Simulation summary

PbBi2Po4 [R-3m, No. 166], freestanding sheet, 2L
functional: r2SCAN+rVV10
nearest-neighbor distance averaged over all atoms: 3.204 Å
height difference Δz between the highest and lowest atoms: 26.02 Å
average layer spacing d_avg: 14.41 Å

(10-10) YAgSn surface [P63mc, No. 186], t_film = 16.2 Å
functional: r2SCAN
nearest-neighbor distance averaged over all atoms: 2.888 Å
slab thickness between the outermost nuclei: 15.03 Å
minimum atomic pair distance r_min: 2.787 Å

α-ZrI2 [P21/m], sheet, 4 layers
functional: HSE06+D3
nearest-neighbor distance averaged over all atoms: 2.914 Å
height difference Δz between the highest and lowest atoms: 27.06 Å
average layer spacing d_avg: 7.564 Å

HfZrN2 [C2/m], (010) surface, 7.9 Å film
functional: r2SCAN
nearest-neighbor distance averaged over all atoms: 2.157 Å
slab thickness between the outermost nuclei: 6.237 Å
minimum atomic pair distance r_min: 2.052 Å

(100) ZrIrSi surface [Pnma, No. 62], t_film = 6.5 Å
functional: r2SCAN
nearest-neighbor distance averaged over all atoms: 2.477 Å
slab thickness between the outermost nuclei: 6.194 Å
minimum atomic pair distance r_min: 2.298 Å

(010) FeNiB2 surface [P21/m, No. 11], t_film = 4.5 Å
functional: PBEsol
nearest-neighbor distance averaged over all atoms: 1.926 Å
slab thickness between the outermost nuclei: 2.912 Å
minimum atomic pair distance r_min: 1.773 Å

(100) HfRuSi surface [Pnma, No. 62], t_film = 9.5 Å
functional: r2SCAN
nearest-neighbor distance averaged over all atoms: 2.517 Å
slab thickness between the outermost nuclei: 9.216 Å
minimum atomic pair distance r_min: 2.363 Å

(110) Mg4Pd5Bi surface [P4/mmm, No. 123], t_film = 9.1 Å
functional: r2SCAN
nearest-neighbor distance averaged over all atoms: 2.691 Å
slab thickness between the outermost nuclei: 7.264 Å
minimum atomic pair distance r_min: 2.573 Å

MoAl4 [I4/m], (100) surface, 6.5 Å film
functional: r2SCAN
nearest-neighbor distance averaged over all atoms: 2.676 Å
slab thickness between the outermost nuclei: 5.991 Å
minimum atomic pair distance r_min: 2.622 Å

Ca2LaAg2Ge2, thin (11-20)-oriented layer, ~11 Å thick, indexed on the ordered crystal's axes, outermost Ag replaced by Cu
functional: PBEsol
nearest-neighbor distance averaged over all atoms: 2.713 Å
height difference Δz between the highest and lowest atoms: 9.526 Å
d_NN between a substituted site and the rest of the film: 2.413 Å

(001) Sc2Ni6Si surface [C2/m, No. 12], t_film = 10.7 Å
functional: r2SCAN
nearest-neighbor distance averaged over all atoms: 2.343 Å
slab thickness between the outermost nuclei: 8.747 Å
minimum atomic pair distance r_min: 2.220 Å

(100) Ca2Au2Cu surface [Immm, No. 71], t_film = 4.2 Å
functional: r2SCAN
nearest-neighbor distance averaged over all atoms: 2.692 Å
slab thickness between the outermost nuclei: 2.186 Å
minimum atomic pair distance r_min: 2.507 Å

(001) HfZrBi surface [Pnma, No. 62], t_film = 14.2 Å
functional: r2SCAN
nearest-neighbor distance averaged over all atoms: 3.002 Å
slab thickness between the outermost nuclei: 12.47 Å
minimum atomic pair distance r_min: 2.943 Å

(010) Nb2IrPdSi2 surface [Pmc21, No. 26], t_film = 22.0 Å
functional: r2SCAN
nearest-neighbor distance averaged over all atoms: 2.492 Å
slab thickness between the outermost nuclei: 20.55 Å
minimum atomic pair distance r_min: 2.376 Å

(11-20) In5N2PAs2 surface [R3m, No. 160], t_film = 5.9 Å
functional: r2SCAN
nearest-neighbor distance averaged over all atoms: 2.349 Å
slab thickness between the outermost nuclei: 4.986 Å
minimum atomic pair distance r_min: 2.078 Å

MoRh2 [Pnma], (001) surface, 16.4 Å film
functional: r2SCAN
nearest-neighbor distance averaged over all atoms: 2.611 Å
slab thickness between the outermost nuclei: 15.19 Å
minimum atomic pair distance r_min: 2.536 Å